| Crystal | Space group | Method | Remark | net magnetization [μB/atom] |
|---|---|---|---|---|
| Mg₅Ta₄O₁₅ | P1 | DFT-r2SCAN | - | 0.00 |
| Na₂Ti₄O₉ (sodium tetratitanate) | P3̄c1 | DFT-r2SCAN | - | 0.00 |
| Sc3SbSe6 | C2/m | r2SCAN+rVV10 | - | 0.00 |
| Ti2IrPd2 | I4/mmm | DFT-r2SCAN | - | 0.00 |
| YSe (yttrium monoselenide) | P6₃/mmc | DFT-r2SCAN | - | 0.00 |
| Au18Al17TaS36 | P-3m1 | B3LYP | the magnetic order is undecided | 0.03 |
| Gd₄HfN₅ | R3̄m | DFT-r2SCAN | the magnetic order is undecided | 0.00 |
| FeCo₂Ga₄ | I4/mmm | DFT-r2SCAN | - | 0.03 |
| Ag₃F₄ | R3̄m | r2SCAN+rVV10 | the magnetic order is undecided | 0.10 |
| Cu₃Sc₂AlO₆ | P6₃22 | DFT-r2SCAN | - | 0.00 |
| Ce₆PtZrO₁₅ | Fmmm | DFT-r2SCAN | - | 0.00 |
| Pb2ZnTeO6 | Fm-3m | DFT-HSE06 | - | 0.00 |
| V₇S₁₃ | P3̄ | DFT-r2SCAN | the magnetic order is undecided | 0.45 |
| Bi₁₂MnGa₁₁O₄₈ | Cmmm | DFT-HSE06 | the magnetic order is undecided | 0.04 |
| UOTe (uranium oxytelluride) | P4/nmm | r2SCAN+rVV10 | - | 0.68 |
| Ni₈Sb₁₁Te₅ | R3 | DFT-r2SCAN | - | 0.00 |
| Ca₂Ag₄Sn₃GeCl₁₆ | P1 | r2SCAN+rVV10 | - | 0.00 |
| Hf₈TlIn₂PbB₆N₂ | P3m1 | DFT-r2SCAN | - | 0.00 |
| BeCo₂O₄ | Fd3̄m | DFT-r2SCAN | - | 0.00 |
| Ba2PdGaO2 | P4/nmm | DFT-r2SCAN | - | 0.00 |
| NiAl₂O | I4̄m2 | DFT-r2SCAN | - | 0.00 |
| MoGa₆Al₇Sb₆As₇N | R3 | r2SCAN+rVV10 | the magnetic order is undecided | 0.11 |
| Be5Ge2Si3N10 | Pna21 | DFT-r2SCAN | - | 0.00 |
| Ga₃AsS₃ | Pc | r2SCAN+rVV10 | - | 0.00 |